{"compound": "(100) BaZn2AlGe surface", "space_group": "I4mm", "system": "11.1 Å slab", "method": "PBEsol", "density of electronic states g(E) within roughly 0.2 eV on either side of the Fermi level [states/eV per atom]": 0.354}
{"compound": "Ru5Rh", "space_group": "R32", "method": "vdW-DF-C09", "density of electronic states g(E) within roughly 0.2 eV on either side of the Fermi level [states/eV per atom]": 0.897}
{"compound": "(100) Sc3Zn7Ga2 surface", "space_group": "C2/m", "system": "8.5 Å slab", "method": "PBEsol", "density of electronic states g(E) within roughly 0.2 eV on either side of the Fermi level [states/eV per atom]": 0.665}
{"compound": "(110) HfPdCu surface", "space_group": "P4/mmm", "system": "7.1 Å slab", "method": "vdW-DF-C09", "density of electronic states g(E) within roughly 0.2 eV on either side of the Fermi level [states/eV per atom]": 0.644}
{"compound": "SnPtGe", "space_group": "F-43m", "method": "r²SCAN-L", "density of electronic states g(E) within roughly 0.2 eV on either side of the Fermi level [states/eV per atom]": 0.387, "average v_F [10⁵ m/s]": 7.972}
{"compound": "Zr2BN", "space_group": "Cmcm", "method": "BEEF-vdW", "density of electronic states g(E) within roughly 0.2 eV on either side of the Fermi level [states/eV per atom]": 0.297}
{"compound": "AuAg3In8", "space_group": "Pm-3m", "system": "(111) surface, 11.4 Å film", "method": "PBEsol", "remark": "doubtful", "density of electronic states g(E) within roughly 0.2 eV on either side of the Fermi level [states/eV per atom]": 0.297}
{"compound": "BaSr2Ga2Si2", "system": "(010) film, about 12 Å thick (on the ordered crystal's own axes), with Ca for the outermost Ba", "method": "HISS", "density of electronic states g(E) within roughly 0.2 eV on either side of the Fermi level [states/eV per atom]": 0.348}